At the r²SCAN+rVV10 level, NaHf8Cu4Si8As4Te2Se2Cl [P4/nmm] shows a total magnetic moment per atom of 0.00 μB per atom.
According to r²SCAN+U, titanium(III) oxide (Ti2O3) [Cmcm, No. 63] has a total magnetic moment per atom of 0.00 μB per atom.
At the r²SCAN+rVV10 level, InTa12Hf4Se7 [P4mm, No. 99] shows a formation energy per atom of -0.60 eV/atom.
At the DFT-r2SCAN level, the (10-12) surface of Mg2PtGa [P63/mmc] shows a work function φ of 3.81 eV.
According to DFT-HSE06, Al2Cu3YO6 [C2/m, No. 12] has a calculated band gap of 3.42 eV.
According to r²SCAN+rVV10, Mg3Sr3Te2O12 [Ia-3d, No. 230] has a shear modulus of 62 GPa and a Young's modulus of 158 GPa.
At the DFT-r2SCAN level, Hf3Zr3Mo4N6S8Br3F3 [P3] shows a formation energy per atom of -1.77 eV/atom.
According to r²SCAN+U, CaFe3O13P3 [P21/m, No. 11] has a theoretical density of 3.52 g/cc and an energy above the lowest-energy combination of other phases of -8 meV per atom.
At the DFT-r2SCAN level, NiLaSi2 [Cmcm, No. 63] shows a theoretical density of 5.86 g/cc, an energy above the lowest-energy combination of other phases of -25 meV per atom, an E_coh of 5.31 eV/atom and a DOS(EF) of 0.41 per eV per atom.
According to r²SCAN+rVV10, ReCu2Br6 [P-3, No. 147] has a volume of 25.4 Å³ per atom.
According to DFT-r2SCAN, Co25Fe2Mn11 [P-1, No. 2] has a theoretical density of 8.21 g/cc, an energy above the lowest-energy combination of other phases of 68 meV per atom, an E_coh of 4.38 eV/atom and a DOS(EF) of 0.52 per eV per atom.
According to DFT-r2SCAN, the (100) surface of ScAl3O6 [Pna21] has a depth of the valence band maximum below the vacuum level in semilocal DFT of 7.74 eV and a semilocal electron affinity χ = E_vac − EC of 2.13 eV.
According to DFT-r2SCAN, the (01-12) facet of Sn3Sr9O2 [P-3m1, No. 164] has a surface formation energy of 0.56 J m-2.
According to DFT-r2SCAN, the (103) facet of TcScN2 [Pnma, No. 62] (remark: on (103), next to Tc) has a kinetic barrier to dissociation of surface-bound CH4 with the r2SCAN meta-GGA of 0.18 eV, a r2SCAN TS energy for CH4 dissociation relative to the gas-phase molecule and clean surface of -0.01 eV and an energy of dissociatively adsorbed CH4 with adjacent fragments, using the r²SCAN functional of -0.83 eV.
At the DFT-r2SCAN level, Sn3Pt2 [P63/mmc, No. 194] shows a formation energy per atom of -0.51 eV/atom.
At the DFT-r2SCAN level, Cu2La3Sb4 [I-42d, No. 122] shows a theoretical density of 7.17 g/cc, an energy above the lowest-energy combination of other phases of 40 meV per atom, an E_coh of 4.32 eV/atom and a DOS(EF) of 0.48 per eV per atom.